{"formula": "CaV4O8", "sg": "P1, triclinic", "case": "neutral native oxygen interstitial (O_i), periodic cell with 26 atoms", "xc": "mBEEF", "N(E) within ~0.4 eV of EF [states/eV per atom]": 0.250, "spin polarisation in the vicinity of the Fermi level [%]": 98.76, "net magnetic moment of the simulation cell (spin only) [μB]": 10, "max. atomic spin moment ms [μB]": 1.670}
{"formula": "MoRu4Al3", "sg": "I4/mmm, tetragonal", "case": "neutral ruthenium-on-molybdenum antisite (RuMo), periodic cell with 32 atoms", "xc": "HSE06", "N(E) within ~0.4 eV of EF [states/eV per atom]": 0.377}
{"formula": "As2Te5", "sg": "C2/m, monoclinic", "case": "neutral vacancy on the tellurium sublattice (VTe) (2-fold site), periodic cell with 35 atoms", "xc": "HISS", "N(E) within ~0.4 eV of EF [states/eV per atom]": 0.190}
{"formula": "Ti2ZnN MAX phase", "case": "titanium-site tungsten (WTi), 1 out of 16", "xc": "HSE06", "N(E) within ~0.4 eV of EF [states/eV per atom]": 0.375}
{"formula": "Ca4Au5Si3", "sg": "Cm", "case": "neutral C interstitial, 36-atom cell", "xc": "r2SCAN", "N(E) within ~0.4 eV of EF [states/eV per atom]": 0.325}
{"formula": "CsCl-type YAl", "xc": "vdW-DF-cx", "N(E) within ~0.4 eV of EF [states/eV per atom]": 0.429}
{"formula": "L12 Ni3Fe", "sg": "Pm-3m, cubic", "xc": "OFR2", "N(E) within ~0.4 eV of EF [states/eV per atom]": 0.779, "spin polarisation in the vicinity of the Fermi level [%]": -60.79, "max. atomic spin moment ms [μB]": 2.922, "observed": "ordered moment 2.99 μB (Cu3Au type, for Fe, ordered state)"}
{"formula": "NbMoAlC", "sg": "P6_3mc, hexagonal", "xc": "HSE06", "N(E) within ~0.4 eV of EF [states/eV per atom]": 0.352}
{"formula": "MgSc2Au4Al", "sg": "R-3m", "xc": "WC", "N(E) within ~0.4 eV of EF [states/eV per atom]": 0.462}
{"formula": "PuI3", "sg": "Cmcm", "xc": "r2SCAN+D3(BJ)", "remark": "doubtful", "N(E) within ~0.4 eV of EF [states/eV per atom]": 0.627, "spin polarisation in the vicinity of the Fermi level [%]": 99.88}
{"formula": "HfPtAl", "sg": "P-62m", "xc": "HSE06", "remark": "doubtful: the cells may differ in a second way, such as a distortion that only some of them made, so their differences needn't come from the stated change", "N(E) within ~0.4 eV of EF [states/eV per atom]": 0.220}
{"formula": "Rh2Ge", "sg": "Pnma, orthorhombic", "xc": "HSE06", "N(E) within ~0.4 eV of EF [states/eV per atom]": 0.503}